DFT results

Crystal & Space group & System & experiment & Functional & Remark & Result \\
\hline
In$_4$N$_3$P & P3m1, no. 156 & neutral nitrogen monovacancy (VN) (site 3 of 3), calculated in a cell of 32 atoms & - & r2SCAN+SOC & - & density of states within about 0.4 eV of the Fermi energy 0.137 states/eV per atom \\
ScSe5 & Cmcm & sheet, 2 layers & - & LDA & doubtful & density of states within about 0.2 eV of the Fermi energy 0.350 states/eV per atom \\
Sr2RhNi3Sb4 & P-4m2 & neutral Ni vacancy (4-fold site), 30-atom cell, from the pure elements & - & PET-OMat-S (machine-learned potential) & - & energy of formation 0.32 eV \\
MgCd$_4$HgS$_6$ & Cm, no. 8 & neutral mercury-on-cadmium antisite defect (HgCd) (site 1 of 4), 36-atom supercell, referenced to the pure elements & - & HSE06 & - & energy of formation 1.10 eV \\
ZrTi$_3$Te$_8$ & R$\bar{3}$m, no. 166 & ultrathin sheet, 2-layer & - & HSE06+D3(BJ) & doubtful & density of states within about 0.2 eV of the Fermi energy 0.195 states/eV per atom \\
Ba$_2$Au$_3$ & R$\bar{3}$m, no. 166 & neutral barium monovacancy (VBa), calculated in a cell of 35 atoms & - & TM & - & density of states within about 0.4 eV of the Fermi energy 0.507 states/eV per atom \\
Pd$_{12}$CuSb$_3$ & P4/mmm, no. 123 & neutral antimony monovacancy (VSb) (site 1 of 2), calculated in a cell of 32 atoms & - & AM05 & - & density of states within about 0.4 eV of the Fermi energy 0.775 states/eV per atom \\
MgAgCu2 & I-4m2 & (100) surface, 7.7 Å film & - & MGGAC & - & E$_{vac}$ − E$_F$ 4.08 eV \\
SrIrZnO$_5$ & C2/c, no. 15 & - & - & r²SCAN & - & length of lattice vector a 6.666 Å; b lattice parameter 9.374 Å; c-axis lattice parameter 7.291 Å \\
SnGe$_{13}$ & P1, no. 1 & - & - & GFN1-xTB (tight binding) & - & density of states within about 0.4 eV of the Fermi energy 0.067 states/eV per atom \\
CoAsTe (001) & P2$_1$3, no. 198 & d$_{slab}$ = 14.8 Å & - & SCAN+rVV10 & - & IP 5.08 eV \\
Rb$_2$KAt$_3$ (11$\bar{2}$0) & P$\bar{3}$m1, no. 164 & d$_{slab}$ = 5.2 Å & - & PBEsol & - & specific surface energy 0.15 J/m^2 \\
CsAg$_2$Br$_3$ & Cmcm, no. 63 & sulfur incorporated on the bromine sublattice (SBr) (4-fold site), substitution level 1/12 & - & r²SCAN & - & length of lattice vector a 10.40 Å; b lattice parameter 13.21 Å; c-axis lattice parameter 5.912 Å; ⟨d⟩ from the doped site to its 4 NNs 2.499 Å; volume change per atom -2.773 % \\
Ti$_5$Nb$_2$C$_6$N & P1, no. 1 & neutral titanium monovacancy (VTi) (site 5 of 5), calculated in a cell of 28 atoms & - & PBEsol & - & density of states within about 0.4 eV of the Fermi energy 0.258 states/eV per atom \\
TiV$_2$MoN$_4$ & P3m1, no. 156 & antimony incorporated on the molybdenum sublattice (Sb$_{Mo}$), substitution level 1/4 & - & PET-MAD-S 1.6 (machine-learned potential) & - & substitution energy E$_{sub}$ 5.30 eV \\
MnCu$_2$Al Heusler alloy & - & - & ordered moment 4 μB (Heusler, for Mn) & HSE06 & - & density of states within about 0.2 eV of the Fermi energy 0.252 states/eV per atom; DOS spin polarization near E$_F$ -14.90 %; maximum site-projected spin moment 4.092 Bohr magnetons \\
B-type Sc$_2$O$_3$ & - & iron incorporated on the scandium sublattice (FeSc) (site 3 of 3), substitution level 1/12 & undoped Sc2O3 (Ia-3): band gap 6.0 eV (approximate) & r2SCAN+rVV10 & - & calculated largest spacing between adjacent energy levels near the Fermi level 1.815 eV; calculated electronic gap between occupied and empty levels 1.815 eV \\
LaPdGaAl & R3m, no. 160 & - & - & MGGAC & - & density of states within about 0.2 eV of the Fermi energy 0.571 states/eV per atom; mean magnitude of the group velocity on the Fermi surface 4.436 10⁵ m/s \\
ScZrIn (100) & I4mm, no. 107 & d$_{slab}$ = 4.9 Å & - & HSE06 & - & density of states within about 0.2 eV of the Fermi energy 0.924 states/eV per atom \\
A15 Nb$_3$Ge & - & scandium incorporated on the niobium sublattice (ScNb), 4.17% Sc substitution & - & PBEsol & - & density of states within about 0.4 eV of the Fermi energy 1.067 states/eV per atom \\
Sc$_3$Pd$_2$Ni (10$\bar{1}$0) & P$\bar{3}$m1, no. 164 & d$_{slab}$ = 3.9 Å & - & r²SCAN & - & density of states within about 0.2 eV of the Fermi energy 0.665 states/eV per atom \\
MgYPd5P2 & P4/mmm & neutral Pd vacancy (14-fold site), 36-atom cell, from the pure elements & - & SevenNet-0 (machine-learned potential) & - & energy of formation 1.10 eV \\
ScRhPtIn & I$\bar{4}$m2, no. 119 & - & - & HSE06 & doubtful: it includes the strain energy of another functional's geometry & formation energy per atom -1.11 eV/atom \\
L21 ThAu$_2$In (110) & - & d$_{slab}$ = 5.0 Å & - & r²SCAN & doubtful & density of states within about 0.2 eV of the Fermi energy 0.681 states/eV per atom \\